When a Mg–N defect pair (Mg_C–N_C) in diamond (carbon) (charge +1, spin 1, about C3v symmetry, nucleus: C with 4 C at 1.48 to 1.55 Å, 1.48 Å from the atom with the most spin, mean of 3 alike) is calculated with HSE06, the ¹³C isotropic hyperfine parameter a_iso is -7.86 MHz, the b(¹³C) (where A∥ = a + 2b) is 1.00 MHz, the Voronoi spin population of the atom is 0.002 electrons, the site-projected net spin of s character (PAW sphere) is -0.002 electrons and the spin-up minus spin-down p occupation in the atom's PAW sphere is -0.004 electrons. When an Al–B defect pair (Al_Si–B_Si) in zinc-blende silicon carbide (3C polytype, charge -1, spin 1/2, about Cs symmetry, nucleus: C with 1 B at 1.86 Å and 3 Si at 1.88 to 1.89 Å, 2.74 Å from the atom with the most spin) is calculated with PBEsol on HSE06 geometries, the ¹³C isotropic hyperfine parameter a_iso is 41.7 MHz, the b(¹³C) (where A∥ = a + 2b) is 12.9 MHz and the Voronoi spin population of the atom is 0.130 electrons.